Simulation summary

IrNbW₂ [P4₂/mmc, no. 131] was studied in SevenNet-l3i5 (machine-learned potential), where its Voigt–Reuss–Hill shear modulus equals 76.86 GPa, its Hill Young's modulus EH equals 211.4 GPa, its elastic constant C11 equals 464.6 GPa, its elastic constant C12 equals 217.4 GPa, its elastic constant C13 equals 194.8 GPa and its elastic constant C33 equals 403.4 GPa. Within PET-OMAD-S (machine-learned potential), CuS₂Y [P3m1, no. 156] is found to have a Voigt–Reuss–Hill shear modulus of 37.75 GPa, a Hill Young's modulus EH of 98.21 GPa, an elastic constant C11 of 144.0 GPa, an elastic constant C12 of 49.44 GPa, an elastic constant C13 of 51.16 GPa and an elastic constant C33 of 147.9 GPa. C₆Nb₅W [P-6m2, no. 187] was studied in SevenNet-l3i5 (machine-learned potential), where its Voigt–Reuss–Hill shear modulus equals 135.4 GPa, its Hill Young's modulus EH equals 348.5 GPa, its elastic constant C11 equals 429.5 GPa, its elastic constant C12 equals 176.9 GPa, its elastic constant C13 equals 152.0 GPa and its elastic constant C33 equals 670.7 GPa. Within MACE-MPA-0 (machine-learned potential), C₂TaV [Pmmn, no. 59] is found to have a Voigt–Reuss–Hill shear modulus of 185.0 GPa, a Hill Young's modulus EH of 464.4 GPa, a νH of 0.255, a longitudinal wave velocity of the polycrystalline aggregate of 7.345 km s⁻¹, a polycrystalline transverse sound velocity of 4.210 km s⁻¹ and a Debye characteristic temperature from elastic data of 642.5 K. ordered Hf₀.₂₅Zr₀.₂₅Ti₀.₅N [Cmmm, no. 65] was studied in PET-OMAD-S (machine-learned potential), where its Voigt–Reuss–Hill shear modulus equals 151.3 GPa, its Hill Young's modulus EH equals 381.4 GPa, its νH equals 0.260, its longitudinal wave velocity of the polycrystalline aggregate equals 7.501 km s⁻¹, its polycrystalline transverse sound velocity equals 4.272 km s⁻¹ and its Debye characteristic temperature from elastic data equals 644.6 K. Within PET-OMAD-S (machine-learned potential), CuPt-ordered InAs₀.₅Sb₀.₅ is found to have a Voigt–Reuss–Hill shear modulus of 21.93 GPa, a Hill Young's modulus EH of 56.57 GPa, an elastic constant C11 of 77.47 GPa, an elastic constant C12 of 28.52 GPa, an elastic constant C13 of 26.59 GPa and an elastic constant C33 of 85.94 GPa. AuMgSb [F-43m, no. 216] was studied in DFT-r2SCAN, where its Voigt–Reuss–Hill shear modulus equals 28.73 GPa, its Hill Young's modulus EH equals 76.96 GPa, its elastic constant C11 equals 105.3 GPa, its elastic constant C12 equals 67.19 GPa, its elastic constant C44 equals 37.82 GPa and its maximum zone-centre vibrational frequency of the computational cell equals 216.9 cm^-1. Within DFT-PBEsol, Ga₆PSb₅ [Pmm2, no. 25] is found to have a Voigt–Reuss–Hill shear modulus of 32.17 GPa, a Hill Young's modulus EH of 80.56 GPa, a νH of 0.252, a theoretical Vickers hardness (Hv, empirical model) of 4.857 GPa, a longitudinal wave velocity of the polycrystalline aggregate of 4.229 km s⁻¹ and a polycrystalline transverse sound velocity of 2.435 km s⁻¹. SrN3Br [P21/m] was studied in DFT-PBEsol, where its Voigt–Reuss–Hill shear modulus equals 22.70 GPa, its Hill Young's modulus EH equals 57.71 GPa, its νH equals 0.271, its longitudinal wave velocity of the polycrystalline aggregate equals 4.285 km s⁻¹ and its polycrystalline transverse sound velocity equals 2.401 km s⁻¹. Within HSE03, Co₂NbPt [Fm-3m, no. 225] (remark: doubtful: the cell is unstable against strain in DFT) is found to have a Voigt–Reuss–Hill shear modulus of 82.46 GPa, a Hill Young's modulus EH of 218.4 GPa, an elastic constant C11 of 246.2 GPa, an elastic constant C12 of 187.3 GPa, an elastic constant C44 of 159.1 GPa and a νH of 0.324. S₃Sn₂Tl₂ [C2/m, no. 12] was studied in DFT-PBEsol, where its Voigt–Reuss–Hill shear modulus equals 16.74 GPa, its Hill Young's modulus EH equals 42.65 GPa, its maximum zone-centre vibrational frequency of the computational cell equals 253.3 cm^-1, its νH equals 0.274, its longitudinal wave velocity of the polycrystalline aggregate equals 2.804 km s⁻¹ and its polycrystalline transverse sound velocity equals 1.565 km s⁻¹. Within SevenNet-l3i5+D3(BJ) (machine-learned potential), Na₆OS₂ [P-3m1, no. 164] is found to have a Voigt–Reuss–Hill shear modulus of 23.42 GPa, a Hill Young's modulus EH of 57.81 GPa, an elastic constant C11 of 62.45 GPa, an elastic constant C12 of 16.43 GPa, an elastic constant C13 of 25.63 GPa and an elastic constant C33 of 67.58 GPa. Co₃Fe₃Si₃Ta₂Ti [Imm2, no. 44] was studied in PET-OMat-S (machine-learned potential), where its Voigt–Reuss–Hill shear modulus equals 118.8 GPa, its Hill Young's modulus EH equals 302.3 GPa, its maximum zone-centre vibrational frequency of the computational cell equals 349.5 cm^-1, its enthalpy of mixing ΔH_mix from the F-43m end members TiFeCoSi and TaFeCoSi equals -5.725 meV atom⁻¹, its νH equals 0.272 and its longitudinal wave velocity of the polycrystalline aggregate equals 6.353 km s⁻¹. In₃Mg₃PtRh₂ [P-62m, no. 189] was studied in PET-OMat-S (machine-learned potential), where its Voigt–Reuss–Hill shear modulus equals 33.91 GPa, its Hill Young's modulus EH equals 90.38 GPa, its elastic constant C11 equals 154.2 GPa, its elastic constant C12 equals 78.59 GPa, its elastic constant C13 equals 72.37 GPa and its elastic constant C33 equals 92.02 GPa. Within MACE-MPA-0 (machine-learned potential), ordered Hf₀.₅Zr₀.₅GeAs [P4mm, no. 99] is found to have a Voigt–Reuss–Hill shear modulus of 57.90 GPa, a Hill Young's modulus EH of 148.4 GPa, an elastic constant C11 of 215.6 GPa, an elastic constant C12 of 75.22 GPa, an elastic constant C13 of 63.49 GPa and an elastic constant C33 of 187.4 GPa. Within PET-OMat-S (machine-learned potential), H₂SeTeY₂ [P-6m2, no. 187] is found to have a Voigt–Reuss–Hill shear modulus of 56.48 GPa, a Hill Young's modulus EH of 135.9 GPa, an elastic constant C11 of 143.5 GPa, an elastic constant C12 of 40.02 GPa, an elastic constant C13 of 40.12 GPa and an elastic constant C33 of 158.9 GPa. Within PET-OMAD-S (machine-learned potential), AsCsZn [P4/nmm, no. 129] is found to have a Voigt–Reuss–Hill shear modulus of 19.99 GPa, a Hill Young's modulus EH of 47.64 GPa, an elastic constant C11 of 55.68 GPa, an elastic constant C12 of 13.95 GPa, an elastic constant C13 of 16.51 GPa and an elastic constant C33 of 32.57 GPa. BaO₃Pd [C2/m, no. 12] was studied in MACE-MPA-0 (machine-learned potential), where its Voigt–Reuss–Hill shear modulus equals 25.79 GPa, its Hill Young's modulus EH equals 68.24 GPa, its νH equals 0.323, its longitudinal wave velocity of the polycrystalline aggregate equals 3.990 km s⁻¹, its polycrystalline transverse sound velocity equals 2.041 km s⁻¹ and its Debye characteristic temperature from elastic data equals 272.1 K. Within PET-OMat-S (machine-learned potential), ordered TiAgCuIn₀.₅Al₀.₅ [P-4m2, no. 115] is found to have a Voigt–Reuss–Hill shear modulus of 34.33 GPa, a Hill Young's modulus EH of 93.58 GPa, an elastic constant C11 of 185.8 GPa, an elastic constant C12 of 49.74 GPa, an elastic constant C13 of 105.8 GPa and an elastic constant C33 of 129.7 GPa. Within PET-OMat-S (machine-learned potential), hafnium germanate [I4₁/amd, no. 141] is found to have a Voigt–Reuss–Hill shear modulus of 86.94 GPa, a Hill Young's modulus EH of 228.0 GPa, an elastic constant C11 of 354.5 GPa, an elastic constant C12 of 78.47 GPa, an elastic constant C13 of 134.5 GPa and an elastic constant C33 of 429.5 GPa. ordered In₀.₈Ga₀.₂P [I-4, no. 82] was studied in MACE-MPA-0 (machine-learned potential), where its Voigt–Reuss–Hill shear modulus equals 30.91 GPa, its Hill Young's modulus EH equals 80.93 GPa, its elastic constant C11 equals 105.2 GPa, its elastic constant C12 equals 49.65 GPa, its elastic constant C13 equals 57.47 GPa and its elastic constant C33 equals 96.00 GPa. Al₂Ga₂In₃Sb₇ [R3m, no. 160] was studied in DFT-PBEsol, where its Voigt–Reuss–Hill shear modulus equals 24.29 GPa, its Hill Young's modulus EH equals 62.25 GPa, its elastic constant C11 equals 82.77 GPa, its elastic constant C12 equals 32.11 GPa, its elastic constant C13 equals 26.58 GPa and its elastic constant C33 equals 91.17 GPa. Within PET-OMat-S (machine-learned potential), C₂N₃Nb₅ [P-6m2, no. 187] is found to have a Voigt–Reuss–Hill shear modulus of 179.5 GPa, a Hill Young's modulus EH of 447.1 GPa, an elastic constant C11 of 519.2 GPa, an elastic constant C12 of 169.6 GPa, an elastic constant C13 of 144.1 GPa and an elastic constant C33 of 700.7 GPa. Within DFT-PBEsol, AgZnVSO3 [P1] is found to have a Voigt–Reuss–Hill shear modulus of 10.21 GPa, a Hill Young's modulus EH of 28.37 GPa, an enthalpy of mixing ΔH_mix from the I-4 end members AgZnVO₄ and AgZnVS₄ of -26.42 meV atom⁻¹, a νH of 0.389, a longitudinal wave velocity of the polycrystalline aggregate of 3.579 km s⁻¹ and a polycrystalline transverse sound velocity of 1.524 km s⁻¹.